monoclinic HfO$_2$ (P2$_1$/c, No. 14), gold atom occupying a hafnium lattice site ($\mathrm{Au_{Hf}}$), N↑ − N↓ equivalent to 1 μB at q = +2 and 0 μB at q = +1
functional: HISS
remark: the host also self-traps holes; such values missed their lab check
vertical hole photoionization energy of the defect in charge state +2: 2.09 eV